Task: estimate the r2SCAN molecular dynamics result for the recoil ejection of Cu from the surface of surface obtained by adding 4.6 O atoms per nm² to bare Cu(111) (kick along the outward normal to the Cu atom, which has 9 Cu-Cu and 1 Cu-O bonds to the surface and lies 1.10 Å below the highest atom, 0.66 nm² cell at 0 K, one trajectory after a recoil of 6.947 eV).
Answer: rise of the Cu (at 13.01 fs) 0.58 Å, rise of the Cu (at 23.59 fs) 1.03 Å, rise of the Cu (at 36.99 fs) 1.56 Å, rise of the Cu (at 49.1 fs) 2.00 Å, rise of the Cu (at 65.36 fs) 2.54 Å and rise of the Cu (at 83.3 fs) 3.05 Å